[r²SCAN] SmRh2Ge2 (space group P4/nmm, tetragonal), (112)-oriented surface (remark: on (112), nearest to Ge and Rh): final-state energy for CO2 dissociation onto adjacent sites (r2SCAN) = -0.93 eV
[r²SCAN] ScGe5Nb18S36 (space group P321): formation energy per atom = -1.18 eV atom⁻¹
[PBEsol] CaNiGa (space group P4/nmm, tetragonal), (001)-oriented surface, nonmagnetic calculation: WF = 2.34 eV
[r²SCAN] ordered LaIn0.5Al0.5TaO5 (space group C2/c, monoclinic): total magnetic moment per atom = 0.00 Bohr magnetons per atom
[r²SCAN] Ag3GeO4 (space group P-43n, cubic): maximum local magnetic moment = 0.16 μB, saturation magnetization = 0.11 T, magnitude of the spin polarisation of the Fermi-level density of states = 79 %, FM stabilisation energy against the most favourable competing order = 10 meV per magnetic atom
[r2SCAN+U+rVV10] LiCuO2 (space group P2_1/m, monoclinic): computed VBM–CBM gap = 0.85 eV
[HSE06] rhombohedral perovskite KNbO3: computed min. direct gap = 4.63 eV
[r²SCAN] CsPr3Ru4Ir4Sn2Si6 (space group P-4m2, tetragonal): formation energy per atom = -0.81 eV atom⁻¹